DFT results

At the r2SCAN level, CaZn(CO3)2 (R-3) shows a bulk modulus of 106 GPa. According to r2SCAN, tetragonal MnAl4 (No. 87) has a bulk modulus of 90 GPa. According to r2SCAN+U, Mg3ZnV16O36 (P1) has a bulk modulus of 75 GPa. At the r2SCAN level, hexagonal Zr6NiSb2 (No. 189) shows a bulk modulus of 121 GPa. At the r2SCAN level, Ba4PbO6 (R-3c) shows a bulk modulus of 80 GPa. According to r2SCAN+rVV10, rhombohedral ZrNCl (No. 166) has a bulk modulus of 55 GPa. At the r2SCAN level, tetragonal ordered Cd0.5Zn0.5S (No. 115) shows a bulk modulus of 69 GPa. At the r2SCAN+rVV10 level, tetragonal Sc2NiAl4Ge2 (No. 139) shows a bulk modulus of 106 GPa.